Simulation summary

| Crystal | Space group | System | Method | Remark | Result |
|---|---|---|---|---|---|
| NaAg2PCl6 | R3 | - | r2SCAN+D3(BJ) | doubtful | density 2.845 g/cm³; lattice constant a 7.108 Å; lattice constant c 19.30 Å |
| Ru₃Ni | No. 139 | P = 2 GPa | DFT (PBEsol) | - | density 11.92 g/cm³; mean distance to the nearest neighbour 2.586 Å; mean distance from the Ru site to its first shell of neighbours 2.727 Å |
| TaRh2 | C2/m | - | r2SCAN meta-GGA | - | density 14.22 g/cm³; mean distance to the nearest neighbour 2.679 Å; lattice constant a 8.646 Å; lattice constant b 3.946 Å; lattice constant c 5.470 Å; β of the conventional cell 104.5 ° |
| C5H5ClIAs | P21/m | - | r2SCAN+D3(BJ) | - | density 2.317 g/cm³; mean distance to the nearest neighbour 1.300 Å; lattice constant a 7.442 Å; lattice constant b 6.592 Å; lattice constant c 8.889 Å; β of the conventional cell 96.33 ° |
| NbTa₂W₈ | No. 12 | - | r2SCAN meta-GGA | - | density 17.76 g/cm³; mean distance to the nearest neighbour 2.753 Å; lattice constant a 16.32 Å; lattice constant b 3.192 Å; lattice constant c 7.167 Å; β of the conventional cell 105.3 ° |
| Fe₉Al₂Pt | No. 164 | - | DFT (PBEsol) | - | density 8.831 g/cm³; mean distance to the nearest neighbour 2.536 Å; lattice constant a 5.113 Å; lattice constant c 6.244 Å; mean distance from the Pt site to its 12 nearest neighbours 2.566 Å |
| W₃Pt | No. 223 | -1% biaxial strain parallel to (001) | r2SCAN meta-GGA | - | density 19.96 g/cm³; mean distance to the nearest neighbour 2.563 Å; shortest distance from Pt to its first shell of neighbours 2.776 Å; longest distance from Pt to its first shell of neighbours 2.809 Å; strain normal to the (001) plane 0.574 % |
| RuCuAl2 | Imm2 | - | DFT (PBEsol) | - | density 6.744 g/cm³; mean distance to the nearest neighbour 2.543 Å; lattice constant a 2.981 Å; lattice constant b 7.852 Å; lattice constant c 4.599 Å; mean distance from the Ru site to its 12 nearest neighbours 2.686 Å |
| Rb₂ZnGeSe₄ | No. 132 | - | HSE06 hybrid DFT | - | density 4.695 g/cm³; mean distance to the nearest neighbour 2.669 Å; lattice constant a 8.242 Å; lattice constant c 6.506 Å |
| Ti3GaC | Pm-3m | -1.5% biaxial strain in the (001) plane | r2SCAN meta-GGA | - | density 5.376 g/cm³; mean distance to the nearest neighbour 2.220 Å; shortest distance from Ti to its first shell of neighbours 2.042 Å; longest distance from Ti to its first shell of neighbours 2.087 Å; strain normal to the (001) plane 0.654 % |
| Ni2Sn3 | P-3m1 | - | r2SCAN meta-GGA | - | density 8.312 g/cm³; mean distance to the nearest neighbour 2.640 Å; lattice constant a 4.266 Å; lattice constant c 6.003 Å; mean distance from the Sn site to its first shell of neighbours 2.927 Å |
| AlGa₃Se₄Te₂ | No. 8 | - | r2SCAN meta-GGA | - | density 4.811 g/cm³; mean distance to the nearest neighbour 2.419 Å; lattice constant a 13.09 Å; lattice constant b 4.009 Å; lattice constant c 11.69 Å; β of the conventional cell 114.7 ° |